compound  space group  method  remark  highest optical phonon frequency at Γ [cm⁻¹]
Ta$_{6}$CrMo$_{5}$  Immm, no. 71  DFT (PBEsol)  without LO-TO splitting  251
Cd3Zn2S3Te2  I-4m2  DFT (PBEsol)  without LO-TO splitting  280
Au$_{2}$In$_{4}$Sb  I4mm, no. 107  PET-OMAD-S (machine-learned potential)  without LO-TO splitting  114
CaLaSeS  P4mm, no. 99  DFT (r2SCAN)  without LO-TO splitting  263
Ba3Zn2Sn4  C2/m  SevenNet-l3i5 (machine-learned potential)  without LO-TO splitting  164
Ni$_{8}$Al  I4/mmm, no. 139  DFT (PBEsol)  without LO-TO splitting  345
Sn$_{3}$Pb$_{4}$SeTe$_{6}$  C2/m, no. 12  PET-OMat-S (machine-learned potential)  without LO-TO splitting  114
In$_{2}$Au$_{4}$SbBi  Fmmm, no. 69  DFT (PBEsol)  without LO-TO splitting  134
C$_{28}$H$_{20}$F$_{4}$N$_{6}$  P2$_{1}$/m, no. 11  rVV10  without LO-TO splitting  3381
RbKAgP  P2$_{1}$/m, no. 11  SevenNet-l3i5 (machine-learned potential)  without LO-TO splitting  284
RuGaCl$_{6}$  R$\bar{3}$, no. 148  DFT (PBEsol)  without LO-TO splitting  331
Nb2RuCu3  P63/mmc  PET-OMat-S (machine-learned potential)  without LO-TO splitting  348
CaPt2AlGa  P4/nmm  DFT (PBEsol)  without LO-TO splitting  337
IrRhZnGa  F$\bar{4}$3m, no. 216  DFT-LDA  without LO-TO splitting  238
Ti$_{3}$Ag  Pm$\bar{3}$m, no. 221  MACE-MPA-0 (machine-learned potential)  without LO-TO splitting  192
NaInCr$_{2}$O$_{8}$  C2/m, no. 12  SevenNet-l3i5 (machine-learned potential)  without LO-TO splitting  1029
Na$_{2}$SnF$_{6}$  P$\bar{3}$1m, no. 162  PET-MAD-S 1.6 (machine-learned potential)  without LO-TO splitting  570
ZrAgSi  I4/mmm, no. 139  MACE-MPA-0 (machine-learned potential)  without LO-TO splitting  285
MgCo$_{2}$Sn  P4/mmm, no. 123  DFT (PBEsol)  without LO-TO splitting  335
Zr2CoSi2  Immm  PET-OMat-S (machine-learned potential)  without LO-TO splitting  400
Co$_{2}$NiPd  P2$_{1}$/m, no. 11  PET-OMat-S (machine-learned potential)  without LO-TO splitting  259
V2MoWS8  Pmm2  rVV10  without LO-TO splitting  417
NbRe$_{2}$Se$_{2}$Te$_{4}$  P3m1, no. 156  rVV10  without LO-TO splitting  262
Cu$_{3}$AgZn  C2/c, no. 15  PET-OMat-S (machine-learned potential)  without LO-TO splitting  221